1. SnSe2O6 [P21/c], biaxially strained by -2.4% in the (100) plane: DFT-HSE06 (remark: without LO-TO splitting) highest phonon wavenumber at q = 0 (without LO–TO splitting) 929 cm^-1
2. MgPt3Se8 [R-3m]: HSE06+D3(BJ) (remark: without LO-TO splitting) highest phonon wavenumber at q = 0 (without LO–TO splitting) 288 cm^-1
3. AlGeO3 [P-31m]: DFT-PBEsol (remark: without LO-TO splitting) highest phonon wavenumber at q = 0 (without LO–TO splitting) 791 cm^-1
4. RuBiSe [P21/c]: DFT-PBEsol (remark: without LO-TO splitting) highest phonon wavenumber at q = 0 (without LO–TO splitting) 280 cm^-1
5. Hf2N2Se [Immm]: PET-OMat-S (machine-learned potential) (remark: without LO-TO splitting) highest phonon wavenumber at q = 0 (without LO–TO splitting) 653 cm^-1
6. Au6LiAg [Cmmm], uniaxial strain ∥ [010]: +1.5%: DFT-PBEsol (remark: without LO-TO splitting) highest phonon wavenumber at q = 0 (without LO–TO splitting) 290 cm^-1
7. Mg3Zn3S2Se4 [Cm], uniaxial strain ∥ [010]: +2%: DFT-PBEsol (remark: without LO-TO splitting) highest phonon wavenumber at q = 0 (without LO–TO splitting) 338 cm^-1
8. Si-III, at p = 2 GPa: PET-OMAD-S (machine-learned potential) (remark: without LO-TO splitting) highest phonon wavenumber at q = 0 (without LO–TO splitting) 478 cm^-1; vs measured: Si (Fd-3m) at ambient pressure: highest zone-centre phonon 520 cm⁻¹ (Raman scattering)